Calculated properties

the reaction ring-C5* → CCCCC* on Mo(110), ring-C5: a ring of bare carbon atoms; RPBE//rev-vdW-DF2; activation barrier from the adsorbed reactant 0.37 eV
*C2H5 → *C2H4 + *H on the Ni/Si-terminated NiSi(111) facet; r2SCAN+rVV10//rev-vdW-DF2 (remark: the same calculation in rev-vdW-DF2 missed its lab check); activation barrier from the adsorbed reactant 1.53 eV
decomposition of surface-bound SiH3OC(CH3)(CHC(CH3)(O)) to adsorbed acetylacetonate and adsorbed SiH3 on rhodium (211), acac: acetylacetonate; rev-vdW-DF2 (remark: this method missed its lab check; a lower, chelated state may have been missed; the path may rise further; it probably has a faster way to split; only an estimate, as no saddle converged; further bonds break past the saddle); activation barrier from the adsorbed reactant 0.16 eV
the reaction CHCCC* → CCCC* + H* on Ru(10-15); RPBE//rev-vdW-DF2; activation barrier from the adsorbed reactant 0.79 eV
Si2Cl6* → SiCl2SiCl3* + Cl* on the Si-terminated C54-TiSi2(111) surface; RPBE//rev-vdW-DF2 (remark: the reactant is unbound in this method, so this means little); activation barrier from the adsorbed reactant 0.89 eV
the reaction Ir(hfac)* → Ir(CF3C(O)CC(CF3)O)* + H* on Ir(111), hfac: hexafluoroacetylacetonate; r2SCAN+rVV10//rev-vdW-DF2 (remark: the same calculation in rev-vdW-DF2 missed its lab check); activation barrier from the adsorbed reactant 1.02 eV
elementary step *CNH → *CN + *H on tetragonal-phase MoSi2(110) with mixed Mo/Si termination; optB88-vdW//rev-vdW-DF2 (remark: the same calculation in rev-vdW-DF2 missed its lab check); activation barrier from the adsorbed reactant 1.18 eV
reaction Ti(N(CH3)2)3* → Ti(N(CH3)2)2* + N(CH3)2* on Si-terminated TiSi(210) (axes b < c < a); optB88-vdW//rev-vdW-DF2 (remark: the same calculation in rev-vdW-DF2 missed its lab check); activation barrier from the adsorbed reactant 0.92 eV
reaction Mo((CH3)3CNH)((CH3)3CN)(NH)* → Mo((CH3)3CN)2(NH)* + H* on Mo/N-terminated β-Mo2N(001); optB88-vdW//rev-vdW-DF2 (remark: the same calculation in rev-vdW-DF2 missed its lab check); activation barrier from the adsorbed reactant 1.07 eV
reaction Al(iPr-amd)Cl* → Al(iPr-amd)* + Cl* on Al/Co-terminated CoAl(110), iPr-amd: N,N'-diisopropylacetamidinate; RPBE//rev-vdW-DF2 (remark: the program warned about an electronic state); activation barrier from the adsorbed reactant 0.22 eV
breakdown of Si(CH3)(OH) already adsorbed on tungsten (110) into SiCH3* and OH*; RPBE//rev-vdW-DF2; activation barrier from the adsorbed reactant 0.14 eV
elementary step SiClN(CH3)2* + * → SiN(CH3)2* + Cl* on Mo3Si(110) with Si termination; r2SCAN+rVV10//rev-vdW-DF2 (remark: the same calculation in rev-vdW-DF2 missed its lab check); activation barrier from the adsorbed reactant 0.70 eV